Formula & Space group & System & measured & Functional & Remark & Result \\
\hline
Ti$_2$Sn & P6$_3$/mmc & (11-20) surface, 9.4 Å film & - & LDA & doubtful: it includes the strain energy of another functional's geometry & surface energy 1.64 J/m2 \\
hafnium monocarbide & P6$_3$mc & (11-20) surface, 5.7 Å film & HfC (phase not stated): mean surface energy 1.825 J/m² (1773 K, multiphase equilibrium) & PBEsol & - & surface energy 2.12 J/m2 \\
half-Heusler YNiSb & - & neutral Sb vacancy defect (Vac$_\text{Sb}$), 24-atom cell, from the pure elements & - & PBEsol & - & formation energy 4.51 eV \\
zirconium(IV) bromide & P2/c & - & ZrBr4 (cubic, Pa-3): formation enthalpy -1.577 eV/atom (298 K) & PET-OMAD-S+D3(BJ) (machine-learned potential) & - & formation energy -1.65 eV/atom \\
ordered In$_{0.25}$Al$_{0.75}$ & P6$_3$/mmc & - & - & AM05 & doubtful: it includes the strain energy of another functional's geometry & formation energy 0.17 eV/atom \\
ordered ReSi$_{0.5}$Ge$_{0.5}$ & P2$_1$ & - & - & r²SCAN & doubtful: it includes the strain energy of another functional's geometry & formation energy -0.05 eV/atom \\
HfTaNb$_2$N$_4$ & P3m1 & - & - & PBEsol & - & density of states within about 0.4 eV of the Fermi level 0.236 states/eV per atom \\
Ge$_2$Si & P2$_1$/m & P at the Si position (P$_\text{Si}$), 1 in 8 & - & r²SCAN & - & calculated gap between filled and empty levels 0.000 eV \\
TaW$_3$S$_8$ & Cm & two-dimensional structure, 1 layer & - & optB86b-vdW & doubtful: it includes the strain energy of another functional's geometry & formation energy -0.95 eV/atom \\
ordered SnS$_{0.5}$Se$_{0.5}$ & R-3m & (11-20) surface, 8.3 Å film & - & PBEsol & - & calculated smallest direct gap 0.820 eV \\
HfZr2TiO8 & I-42m & neutral O vacancy (4-fold site), 24-atom cell & - & PBE & - & largest shift of a host atom 0.150 Å \\
ordered Ge$_{0.5}$Si$_{0.5}$OS & C2 & - & - & PBEsol & - & lattice constant a 7.655 Å; lattice constant b 7.952 Å; lattice constant c 7.364 Å \\